Formula & Symmetry & System & Method & Remark & Result & experimental value \\
\hline
Be5 Cd1 Hg1 S7 & R3m, no. 160 & - & DFT (r2SCAN) & - & static dielectric constant 10 & - \\
Hg3 S1 Se2 & P3m1, no. 156 & - & DFT (r2SCAN) & - & density 7.691 g/cm³; mean distance to the nearest neighbour 2.624 Å; lattice constant a 4.316 Å; lattice constant c 10.60 Å; mean distance from the Hg site to its 4 nearest neighbours 2.646 Å & - \\
Al1 Cl7 Se1 & P1, no. 1 & pressure: 6 GPa & r2SCAN0 & - & calculated band gap 4.9 eV & - \\
AuSn2 & Pnnm & +4.5% biaxial strain in the (010) plane & DFT (PBEsol) & without LO-TO splitting & highest zone-center phonon frequency 160 cm-1 & - \\
Zr4RuCu & P4/mmm & - & DFT (r2SCAN) & - & formation energy -0.3 eV/atom & - \\
1T-TiS₂ & - & uniaxial strain ∥ [112̄0]: +2% & GFN1-xTB (tight binding) & doubtful: it relaxed to a cell whose proportions differ from the given one's by over 8% & calculated band gap 0.0 eV & unstrained TiS2 (1T, P-3m1): band gap 0.17 eV \\
Al1 Cu1 Ni1 Ti1 & F4̄3m, no. 216 & - & HSE12s & - & bulk modulus 160 GPa & - \\
PtF3 & R-3c & - & HSEsol & doubtful: it relaxed to a cell whose proportions differ from the given one's by over 8% & volume 15 Å³/atom & - \\
Al3 As2 Bi1 & Imm2, no. 44 & at the lattice parameters of Al₃As₂Sb & N12 & without LO-TO splitting & highest zone-center phonon frequency 370 cm-1 & - \\
Ge3 Si4 Sn3 & R3m, no. 160 & - & N12 & - & volume 25 Å³/atom & - \\
I2 Pb2 Te1 & R3̄m, no. 166 & - & r2SCAN+rVV10 & without LO-TO splitting & highest zone-center phonon frequency 118 cm-1 & - \\
FeMn3B2 & Fmm2 & - & DFT (r2SCAN) & - & lowest optical phonon at the zone centre (negative if imaginary) 255.7 cm⁻¹ & - \\
Rh1 Ru3 Sn8 & P422, no. 89 & (100) biaxial strain, ε∥ = +2%, ε⊥ = 0 & MACE-MPA-0 (machine-learned potential) & - & energy relative to the unstrained cell 12.76 meV/atom; mean in-plane stress, positive in tension 4.864 GPa & - \\
Sn2 Te6 Zr1 & P3̄1m, no. 162 & - & DFT-LDA & - & volume 30 Å³/atom & - \\
V5W3 & Cmmm & on the lattice of Ta5W3 & DFT (PBEsol) & - & electron-phonon coupling constant λ 0.979; electrons' mean free path at 300 K 2.353 nm & - \\
La4 O8 Pd3 & I4/mmm, no. 139 & - & DFT (r2SCAN) & - & density 7.564 g/cm³; mean distance to the nearest neighbour 2.223 Å; lattice constant a 4.139 Å; lattice constant c 25.70 Å; mean distance from the Pd site to its 4 nearest neighbours 2.070 Å & - \\
InAl3Sb2As2 & Cm & - & SCAN+rVV10 & - & calculated smallest direct gap 0.263 eV & - \\
Mo1 Ni1 O3 & R3̄, no. 148 & -1% (0001) biaxial strain & hybrid DFT (HSE06) & doubtful: the run may have ended in a false, metastable or unconverged electronic or spin state & calculated band gap 0.0 eV & - \\
Cd2Sn2NAs3 & C2 & - & DFT (r2SCAN) & without LO-TO splitting & highest zone-center phonon frequency 543 cm-1 & - \\
Zr3Ti6CN2 & C2/m & +2.4% biaxial strain in the (001) plane & DFT (PBEsol) & - & volume 15 Å³/atom & - \\
Al1 B2 Ga1 O7 Sr1 & R3, no. 146 & - & MACE-MPA-0 (machine-learned potential) & - & elastic Debye temperature 413.6 K & - \\
Mg2ZrLi & P4/mmm & - & HSE12 & - & calculated band gap 0.0 eV & - \\
ZrGeO4 & I41/a & +1.6% biaxial strain in the (100) plane, other dimensions held & hybrid DFT (HSE06) & - & calculated smallest direct gap 5.821 eV; energy relative to the unstrained cell 8.174 meV/atom; mean in-plane stress, positive in tension 7.552 GPa & - \\
CuAl2-type Fe₂B & - & - & HSE03 & - & calculated band gap 0.0 eV & band gap 0 eV (a metal, no gap) \\